Computed values

r2SCAN predicts that substitutional F at the O site in a-InGaZnO with In:Ga:Zn = 1:3:6 (charge +1, as a fluoride ion, with F bonded to Zn at 2.06 Å, Zn at 2.19 Å, Zn at 2.21 Å, Zn at 2.23 Å) (remark: a learned potential made the glass) has a wavenumber of the highest harmonic normal mode of the defect in a frozen host of 315 cm^-1 and a Bader charge on that F atom of -0.80 e. HSE06-D3(BJ)//r2SCAN+rVV10 with a ωB97M-V cluster correction predicts that the etch step (*O)2SiCl2 + HF(g) → (*O)SiCl2F + *OH (HF breaking the Si-O back bond; once the site has reacted with 1 HCl) on α-cristobalite SiO₂(101) surface with a coverage of 4.9 Cl/nm² (1.63 nm² cell) (remark: r2SCAN+rVV10 missed its lab check on barriers) has a reaction barrier measured from the adsorbed initial state of 1.39 eV, a transition-state energy relative to the separated reactants of 1.21 eV, a reverse activation barrier of 0.93 eV and a ΔE‡_overall (maximum of Ej − Ei with state j after state i) of 1.39 eV.